IrO2 (space group P42/mnm) / DFT-LDA / DOS near E_F (about ±0.4 eV): 0.469 states/eV per atom
eta-Ti4Cu2O, substitutional lithium on the copper site, 1/8 substitution / DFT (PBEsol) / DOS near E_F (about ±0.4 eV): 0.882 states/eV per atom / spin polarization near the Fermi level: -3.37 % / M_tot per cell: 2.013 Bohr magnetons / maximum site-projected spin moment: 0.127 Bohr magnetons
Hf3Ti4TaN8 (space group R-3m), neutral Ti-on-Hf antisite, 32-atom cell / vdW-DF2 / DOS near E_F (about ±0.4 eV): 0.427 states/eV per atom
Ge10Si5C (space group Pm) / r2SCAN meta-GGA / DOS near E_F (about ±0.4 eV): 0.071 states/eV per atom
Sc8C3O (space group R-3m), In substituting for Sc (next to 3 C), 1 in 16 / TM / DOS near E_F (about ±0.4 eV): 0.665 states/eV per atom
tetragonal IrNi2 (space group No. 139), substitutional platinum on the iridium site, x_Pt = 11.1% / DFT (PBEsol) / DOS near E_F (about ±0.4 eV): 1.715 states/eV per atom
rhombohedral LaPt4CuGa2 (space group No. 166) / DFT-LDA / DOS near E_F (about ±0.4 eV): 0.412 states/eV per atom
normal spinel NiAl2O4 / rev-vdW-DF2 / DOS near E_F (about ±0.4 eV): 0.435 states/eV per atom / spin polarization near the Fermi level: -99.92 % / maximum site-projected spin moment: 1.559 Bohr magnetons
orthorhombic TaNb2W2Mo (space group No. 38), neutral niobium vacancy (14-fold site), 24 atoms per supercell / HSE06 hybrid DFT / DOS near E_F (about ±0.4 eV): 0.639 states/eV per atom
trigonal Pd2AuSnSb (space group No. 156) / HSE06 hybrid DFT / DOS near E_F (about ±0.4 eV): 0.311 states/eV per atom
tetragonal Sc4Hf4Bi3As (space group No. 107) / HSE06 hybrid DFT / DOS near E_F (about ±0.4 eV): 0.572 states/eV per atom
hexagonal NbAu2 (space group No. 191), substitutional cobalt on the niobium site, 1/9 substitution / r2SCAN meta-GGA / DOS near E_F (about ±0.4 eV): 0.437 states/eV per atom / spin polarization near the Fermi level: -8.89 % / maximum site-projected spin moment: 2.152 Bohr magnetons
hexagonal Ti3Ir2NiAl3 (space group No. 189), substitutional tin on the aluminum site, 1/9 substitution / HSE06 hybrid DFT / DOS near E_F (about ±0.4 eV): 0.183 states/eV per atom
tetragonal RuO2 (space group No. 136), substitutional germanium on the ruthenium site, 1/8 substitution / DFT (PBEsol) / DOS near E_F (about ±0.4 eV): 0.657 states/eV per atom
triclinic Hf6C3N2O (space group No. 2), neutral nitrogen on the carbon site (site 1 of 2), 36 atoms per supercell / HSE06 hybrid DFT / DOS near E_F (about ±0.4 eV): 0.199 states/eV per atom
MoCo3Ge4 (space group R3) / WC / DOS near E_F (about ±0.4 eV): 0.869 states/eV per atom / spin polarization near the Fermi level: -12.76 % / maximum site-projected spin moment: 0.324 Bohr magnetons
CaCu2AsSb (space group P3m1) / HSE06 hybrid DFT / DOS near E_F (about ±0.4 eV): 0.358 states/eV per atom
tetragonal Ti3PtO (space group No. 140), substitutional zirconium on the titanium site (15-fold site), x_Zr = 16.7% / BEEF-vdW / DOS near E_F (about ±0.4 eV): 1.006 states/eV per atom
tetragonal La2SbSe (space group No. 123) / r2SCAN meta-GGA / DOS near E_F (about ±0.4 eV): 0.424 states/eV per atom
cubic Au7Zn (space group No. 225) / r²SCAN+rVV10 / DOS near E_F (about ±0.4 eV): 0.293 states/eV per atom
C54-TiSi2 / AM05 / DOS near E_F (about ±0.4 eV): 0.356 states/eV per atom
tetragonal In2BSb3 (space group No. 119), substitutional selenium on the antimony site (next to 2 B), 1/15 substitution / HSE06 hybrid DFT (remark: doubtful: a missing or small moment may come from starting with too little spin, or none) / DOS near E_F (about ±0.4 eV): 0.120 states/eV per atom
tetragonal V5MnSi2 (space group No. 115) / DFT-LDA (remark: doubtful: the average over energy may be far from the value at the Fermi level itself, and can even change the other way) / DOS near E_F (about ±0.4 eV): 0.893 states/eV per atom
monoclinic ScCr5 (space group No. 12) / DFT (PBEsol) / DOS near E_F (about ±0.4 eV): 0.940 states/eV per atom